vdW-DF-cx run on Y3NbRu4 (P4/mmm) finished: density of electronic states g(E) within roughly 0.2 eV on either side of the Fermi level = 0.461 states/eV per atom
HSE06 run on Ta2VRu5 (Pbam), (100) surface, 13.3 Å film finished: density of electronic states g(E) within roughly 0.2 eV on either side of the Fermi level = 0.333 states/eV per atom
vdW-DF-cx run on Ca2VIr3(10-10) slab (#194), 9.5 Å thick film finished: density of electronic states g(E) within roughly 0.2 eV on either side of the Fermi level = 0.638 states/eV per atom
r²SCAN+SOC run on PtCu4 (#139) finished: density of electronic states g(E) within roughly 0.2 eV on either side of the Fermi level = 0.330 states/eV per atom
HSEsol run on Ca2LaIr(100) slab (#62), 7.5 Å thick film finished: density of electronic states g(E) within roughly 0.2 eV on either side of the Fermi level = 0.684 states/eV per atom
HSE06 run on BaCuSi (P4/nmm) finished: density of electronic states g(E) within roughly 0.2 eV on either side of the Fermi level = 0.415 states/eV per atom
r²SCAN+SOC run on LaCuZnGa2 (I-4m2) finished: density of electronic states g(E) within roughly 0.2 eV on either side of the Fermi level = 0.377 states/eV per atom
r2SCAN run on ZrAuAl2(001) slab (#63), 13.4 Å thick film finished: density of electronic states g(E) within roughly 0.2 eV on either side of the Fermi level = 0.645 states/eV per atom
optB88-vdW run on Hf2Au3Cu (P4mm), (110) surface, 4.9 Å film (remark: doubtful) finished: density of electronic states g(E) within roughly 0.2 eV on either side of the Fermi level = 0.374 states/eV per atom
PBEsol run on La2Cr2CSi2(100) slab (#139), 7.9 Å thick film finished: density of electronic states g(E) within roughly 0.2 eV on either side of the Fermi level = 0.811 states/eV per atom, DOS spin polarization near EF = 10.26 %, largest on-site spin moment = 1.381 Bohr magnetons
LDA run on TiMo3(010) slab (#71), 8.8 Å thick film finished: density of electronic states g(E) within roughly 0.2 eV on either side of the Fermi level = 1.017 states/eV per atom
OFR2 run on Ti2Mo2Rh (I4/mmm) finished: density of electronic states g(E) within roughly 0.2 eV on either side of the Fermi level = 0.433 states/eV per atom